Calculated properties

Compound, System, Functional, Remark, "Eb(solute–V_Mo), neighbouring pair, positive for attraction [eV]"
Sb substituted at the Mo position in non-crystalline Mo₂C, averaged over the different sites, PBEsol on r2SCAN geometries, not checked against measurements; a learned potential made the glass; some hops differ from the host atom's; sites were chosen for an easy hop of the host's atom, 0.64